Computed values

Crystal; Space group; Case; Method; Remark; ΔEf [eV]
Ag1 F4 Pd1; P2₁/c; neutral Pdᵢ center, 24-atom cell, from the pure elements; r2SCAN-L; doubtful: it includes the strain energy of another functional's geometry; 1.33
Cd2 Se1 Te5 Zn4; P1; neutral V(Zn) center (site 1 of 4), 24-atom cell, from the pure elements; r2SCAN meta-GGA; -; 2.59
Au3 Ba1 Ga2; P6/mmm; neutral Hᵢ center, 36-atom cell, from the pure elements; OFR2; doubtful: it includes the strain energy of another functional's geometry; 0.24
Al1 Fe5 Ti4; P4/mmm; neutral V(Ti) center (14-fold site), 40-atom cell, from the pure elements; r2SCAN+rVV10; doubtful: it includes the strain energy of another functional's geometry; 4.22
Y2Ir4CuP3; P-4m2; neutral Cu vacancy, 40-atom cell, from the pure elements; DFT (PBEsol); -; -0.41
Hf2Pt2S3Se5; P3m1; neutral O interstitial, 48-atom cell, from the pure elements; HSE06+D3(BJ); doubtful: it includes the strain energy of another functional's geometry; -1.13
Cl3 Tl1 Zn1; C2/m; neutral V(Zn) center, 30-atom cell, from the pure elements; r2SCAN meta-GGA; doubtful: it includes the strain energy of another functional's geometry; 5.04
Ga3Al4P2As5; R3m; neutral Al-on-Ga antisite (site 1 of 3), 56-atom cell, from the pure elements; r2SCAN meta-GGA; -; -0.36
Al4 As3 Ga1 P2; R3m; neutral As(Ga) center, 70-atom cell, from the pure elements; DFT (PBEsol); -; 2.08
Ba3Rh2BiO9; P-3m1; neutral Ba vacancy (site 2 of 2), 30-atom cell, from the pure elements; r2SCAN meta-GGA; -; 8.08
Al1 Hf1 Nb1 O6; P4₂nm; neutral Nb(Hf) center, 36-atom cell, from the pure elements; DFT (PBEsol); doubtful: two programs disagree under PBEsol; 2.61
Y6Au5Sn; Cmmm; neutral Y interstitial, 36-atom cell, from the pure elements; r2SCAN meta-GGA; -; 2.68
tin(II) bromide (SnBr₂); P6₃/m; neutral Brᵢ center, 36-atom cell, Sn-rich; r2SCAN meta-GGA; doubtful: it includes the strain energy of another functional's geometry; 2.46
Li4Mg2SiGe; Cmm2; neutral Mg vacancy (site 3 of 3), 32-atom cell, from the pure elements; SevenNet-l3i5 (machine-learned potential); -; -0.26
I10 Ru1 Y6; P-1; neutral Oᵢ center, 34-atom cell, from the pure elements; DFT (PBEsol); -; -4.85
Ge1 O8 Ti3; P2; neutral Ge(Ti) center (site 3 of 3), 24-atom cell, from the pure elements; DFT (PBEsol); -; 4.44
Ba1 Cl2 O8; Fddd; neutral V(Ba) center, 44-atom cell, from the pure elements; r2SCAN meta-GGA; -; 12.50
Ti10PdSb5; C2; neutral C interstitial, 32-atom cell, from the pure elements; HSE06 hybrid DFT; doubtful: it includes the strain energy of another functional's geometry; 1.04
Ba2 Sn3 Zn6; P31m; neutral V(Zn) center (7-fold site), 33-atom cell, from the pure elements; PET-MAD-S 1.6 (machine-learned potential); -; 0.80
Cd8SeTe7; R3m; neutral Te vacancy (site 4 of 7), 48-atom cell, from the pure elements; PET-OMat-S (machine-learned potential); -; 2.49
Sc1 Ti3; Pmmn; neutral Sc(Ti) center (site 1 of 2), 32-atom cell, Ti-rich; HSE06 hybrid DFT; doubtful: it includes the strain energy of another functional's geometry; 0.01
Ca2 Ir3 Si1; R-3m; neutral V(Ca) center, 24-atom cell, from the pure elements; BEEF-vdW; -; 2.79
Ag1 Ga3 Ge4 Sr2; P-4m2; neutral V(Ga) center (5-fold site), 30-atom cell, from the pure elements; r2SCAN meta-GGA; doubtful; 0.67
Ba3Ru4Ga4; I-42m; neutral O interstitial, 33-atom cell, from the pure elements; HSE06 hybrid DFT; doubtful: it includes the strain energy of another functional's geometry; -2.48